1. InGaZnO₄ (amorphous, low density, 4.75 g/cm³), In atom (bonded to 4 O; to 5 O without the defect; 2.16 Å from the defect) at an O vacancy (charge 0; the missing O was bonded to 3 In and 1 Ga; nearest metals In at 1.6 Å, In at 2.2 Å, In at 2.5 Å, Ga at 2.6 Å and Zn at 3.4 Å): HSE06 on r2SCAN geometries (remark: such values missed their lab check, which had only other elements; a learned potential made the glass) ¹¹⁵In quadrupolar coupling constant C_Q -168 MHz
2. amorphous phase of In-Ga-Zn-O with 2:3:1 cation stoichiometry, In atom (bonded to 6 O; 3.26 Å from the defect) at interstitial H (charge -1; as a hydroxyl; nearest metals Ga at 2.5 Å, In at 2.5 Å, Ga at 2.6 Å, Ga at 3.0 Å and Ga at 3.0 Å): HSE06 on r2SCAN geometries (remark: such values missed their lab check, which had only other elements; a learned potential made the glass; it may ionize in a larger cell; metals trap two of the electrons, and in HSE06 such forms are almost never as stable as charge +1) ¹¹⁵In quadrupolar coupling constant C_Q 170 MHz
3. amorphous In-Ga oxide (In:Ga = 3:1), In atom (bonded to 5 O; to 6 O without the defect; 2.15 Å from the defect) at an O vacancy (charge 0; the missing O was bonded to 3 In; nearest metals In at 1.7 Å, In at 2.0 Å, In at 2.1 Å, In at 3.7 Å and In at 3.7 Å): LAK on r2SCAN geometries (remark: such values missed their lab check, which had only other elements; a learned potential made the glass; the structure isn't a minimum in HSE06; it may ionize in a larger cell) ¹¹⁵In quadrupolar coupling constant C_Q -154 MHz
4. amorphous In-Ga-Zn oxide (In:Ga:Zn = 1:1:2), In atom (bonded to 6 O; 3.83 Å from the defect) at an O vacancy (charge +2; the missing O was bonded to 3 In and 1 Zn; nearest metals In at 2.1 Å, In at 2.2 Å, Zn at 2.4 Å, In at 2.8 Å and Zn at 3.5 Å): r2SCAN meta-GGA (remark: such values missed their lab check, which had only other elements; a learned potential made the glass; includes a lasting rearrangement of the glass) ¹¹⁵In quadrupolar coupling constant C_Q 172 MHz, quadrupole asymmetry parameter η 0.28
5. amorphous In-Zn oxide (In:Zn = 1:1), In atom (bonded to 6 O at 2.13 to 2.50 Å), defect-free, quenched sample 1: HSE06 on r2SCAN geometries (remark: such values missed their lab check, which had only other elements; a learned potential made the glass) ¹¹⁵In quadrupolar coupling constant C_Q -136 MHz
6. amorphous phase of In-Ga-Zn-O with 1:3:2 cation stoichiometry, In atom (bonded to 5 O; 3.78 Å from the defect) at an O vacancy holding one H (charge -1; as H on metal; the missing O was bonded to 2 In and 1 Ga; nearest metals In at 1.4 Å, In at 1.8 Å, Ga at 2.3 Å, Zn at 3.4 Å and Zn at 3.4 Å): LAK on r2SCAN geometries (remark: such values missed their lab check, which had only other elements; a learned potential made the glass; metals trap two of the electrons, and in HSE06 such forms are almost never as stable as charge +1) ¹¹⁵In quadrupolar coupling constant C_Q 221 MHz
7. amorphous In₂O₃, In atom (bonded to 5 O at 2.05 to 2.21 Å), defect-free quenched configuration #1: r2SCAN with semicore states (remark: such values missed their lab check, which had only other elements; a learned potential made the glass; the sign means little, as η is near 1) ¹¹⁵In quadrupolar coupling constant C_Q 189 MHz
8. amorphous In-Ga-Zn oxide (In:Ga:Zn = 5:1:6), In atom (bonded to 5 O; to 6 O without the defect; 2.66 Å from the defect) at interstitial H (charge +1; as a hydroxyl; nearest metals In at 2.5 Å, In at 2.7 Å, In at 2.7 Å, Zn at 2.8 Å and Zn at 3.0 Å): r2SCAN meta-GGA (remark: such values missed their lab check, which had only other elements; a learned potential made the glass) ¹¹⁵In quadrupolar coupling constant C_Q 322 MHz, quadrupole asymmetry parameter η 0.50
9. amorphous phase of In-Ga-Zn-O with 3:1:2 cation stoichiometry, In atom (bonded to 5 O at 2.11 to 2.29 Å), defect-free quenched configuration #3: LAK on r2SCAN geometries (remark: such values missed their lab check, which had only other elements; a learned potential made the glass) ¹¹⁵In quadrupolar coupling constant C_Q 145 MHz
10. amorphous phase of In-Ga-Zn-O with 5:1:3 cation stoichiometry, In atom (bonded to 6 O; to 5 O without the defect; 2.80 Å from the defect) at interstitial H (charge +1; as a hydroxyl; nearest metals Zn at 2.2 Å, Ga at 2.4 Å, In at 2.5 Å, In at 2.8 Å and In at 2.9 Å): r2SCAN meta-GGA (remark: such values missed their lab check, which had only other elements; a learned potential made the glass; the sign means little, as η is near 1) ¹¹⁵In quadrupolar coupling constant C_Q -330 MHz, quadrupole asymmetry parameter η 1
11. amorphous In-Ga-Zn oxide (In:Ga:Zn = 2:1:1), In atom (bonded to 6 O at 2.13 to 2.47 Å), defect-free, quenched sample 7: LAK on r2SCAN geometries (remark: such values missed their lab check, which had only other elements; a learned potential made the glass) ¹¹⁵In quadrupolar coupling constant C_Q -175 MHz
12. amorphous phase of In-Ga-Zn-O with 3:1:1 cation stoichiometry, In atom (bonded to 5 O and 1 H; to 6 O without the defect; 1.92 Å from the defect) at an O vacancy holding two H (charge 0; as two H on metals; the missing O was bonded to 3 In and 1 Ga; nearest metals Ga at 1.8 Å, In at 2.3 Å, In at 2.7 Å, In at 2.7 Å and In at 3.4 Å): HSE06 on r2SCAN geometries (remark: such values missed their lab check, which had only other elements; a learned potential made the glass) ¹¹⁵In quadrupolar coupling constant C_Q 179 MHz
13. amorphous phase of In-Ga-Zn-O with 10:1:1 cation stoichiometry, In atom (bonded to 5 O; 2.86 Å from the defect) at interstitial H (charge -1; as a hydroxyl; nearest metals Zn at 2.3 Å, Ga at 2.4 Å, In at 2.6 Å, In at 2.6 Å and In at 2.9 Å): LAK on r2SCAN geometries (remark: such values missed their lab check, which had only other elements; a learned potential made the glass; it may ionize in a larger cell; metals trap two of the electrons, and in HSE06 such forms are almost never as stable as charge +1; includes a lasting rearrangement of the glass) ¹¹⁵In quadrupolar coupling constant C_Q 202 MHz
14. amorphous phase of In-Ga-Zn-O with 2:2:1 cation stoichiometry, In atom (bonded to 5 O; 2.48 Å from the defect) at interstitial H (charge -1; as a hydroxyl; nearest metals In at 2.5 Å, Zn at 2.5 Å, In at 2.9 Å, Zn at 3.0 Å and In at 3.2 Å): LAK on r2SCAN geometries (remark: such values missed their lab check, which had only other elements; a learned potential made the glass; metals trap two of the electrons, and in HSE06 such forms are almost never as stable as charge +1; includes a lasting rearrangement of the glass) ¹¹⁵In quadrupolar coupling constant C_Q 310 MHz
15. non-crystalline In-Zn oxide of metal composition In:Zn = 1:3, In atom (bonded to 4 O and 1 H; to 5 O without the defect; 1.87 Å from the defect) at an O vacancy holding one H (charge +1; as H on metal; the missing O was bonded to 2 In and 2 Zn; nearest metals Zn at 1.8 Å, In at 2.2 Å, In at 2.4 Å, Zn at 2.6 Å and Zn at 3.0 Å): r2SCAN meta-GGA (remark: such values missed their lab check, which had only other elements; a learned potential made the glass) ¹¹⁵In quadrupolar coupling constant C_Q 288 MHz, quadrupole asymmetry parameter η 0.23
16. non-crystalline In-Zn oxide of metal composition In:Zn = 2:1, In atom (bonded to 6 O at 2.09 to 2.51 Å), defect-free quenched configuration #1: HSE06 on r2SCAN geometries (remark: such values missed their lab check, which had only other elements; a learned potential made the glass) ¹¹⁵In quadrupolar coupling constant C_Q 262 MHz
17. non-crystalline In-Ga oxide of metal composition In:Ga = 1:1, In atom (with a share of the trapped electrons; neighbours O at 2.20, 2.21, 2.24, 2.40 and 2.54 Å; nearest metal Ga at 2.70 Å; 1.65 Å from the defect) at an O vacancy (charge 0; the missing O was bonded to 1 In and 2 Ga; nearest metals Ga at 1.6 Å, In at 1.6 Å, Ga at 2.7 Å, Ga at 3.0 Å and In at 3.2 Å): HSE06 on r2SCAN geometries (remark: such values missed their lab check, which had only other elements; a learned potential made the glass) ¹¹⁵In quadrupolar coupling constant C_Q 302 MHz, quadrupole asymmetry parameter η 0.59
18. amorphous In-Ga oxide (In:Ga = 2:1), In atom (bonded to 5 O and 1 H; to 6 O without the defect; 1.99 Å from the defect) at interstitial H (charge -1; as H on metal; nearest metals In at 1.9 Å, In at 2.0 Å, In at 2.4 Å, Ga at 2.7 Å and Ga at 3.2 Å): r2SCAN meta-GGA (remark: such values missed their lab check, which had only other elements; a learned potential made the glass; usually not the lowest form at this charge) ¹¹⁵In quadrupolar coupling constant C_Q 209 MHz, quadrupole asymmetry parameter η 0.45
19. amorphous In-Ga-Zn oxide (In:Ga:Zn = 2:1:3), In atom (bonded to 5 O; to 4 O without the defect; 3.79 Å from the defect) at interstitial H (charge -1; as H on metal; nearest metals Zn at 1.6 Å, Zn at 1.9 Å, Zn at 2.8 Å, Zn at 3.0 Å and In at 3.1 Å): r2SCAN meta-GGA (remark: such values missed their lab check, which had only other elements; a learned potential made the glass; the structure isn't a minimum in HSE06; usually not the lowest form at this charge) ¹¹⁵In quadrupolar coupling constant C_Q 140 MHz, quadrupole asymmetry parameter η 0.15
20. amorphous phase of In-Ga-Zn-O with 4:1:1 cation stoichiometry, In atom (bonded to 4 O at 2.05 to 2.10 Å), defect-free quenched configuration #3: r2SCAN meta-GGA (remark: such values missed their lab check, which had only other elements; a learned potential made the glass) ¹¹⁵In quadrupolar coupling constant C_Q 64 MHz, quadrupole asymmetry parameter η 0.81
21. non-crystalline In-Zn oxide of metal composition In:Zn = 5:1, In atom (neighbours O at 2.10, 2.16, 2.18, 2.25 and 2.61 Å; H at 1.91 Å; nearest metal In at 3.11 Å; 1.91 Å from the defect) at an O vacancy holding one H (charge +1; as H on metal; the missing O was bonded to 3 In; nearest metals In at 2.1 Å, In at 2.3 Å, In at 2.5 Å, In at 3.1 Å and In at 3.2 Å): HSE06 on r2SCAN geometries (remark: such values missed their lab check, which had only other elements; a learned potential made the glass) ¹¹⁵In quadrupolar coupling constant C_Q -203 MHz, quadrupole asymmetry parameter η 0.29